With GGA-PBE, we obtain for Zn8S2Se3Te3 [Pm] a density of 5.038 g/cm^3, an average nearest-neighbor distance ⟨dNN⟩ of 2.467 Å, a lattice parameter along the a axis of 7.137 Å, a b-axis length of 4.124 Å, a cell length c of 13.52 Å and a conventional unit cell angle β of 90.03 degrees.

Calculations on Cr3MoAs4 [P2/m] with MACE-MPA-0 (machine-learned potential) (remark: doubtful: it relaxed to a cell whose proportions differ from the given one's by over 8%) yield a cell volume per atom of 16 Å³/atom.